DFT results

Na$_5$InO$_4$ (sodium indium oxide) (space group Pmmn), (0 1 0)-oriented surface, thickness t = 7.6 Å by r²SCAN+D4 → E$_{vac}$ − E$_{CBM}$ 1.9 eV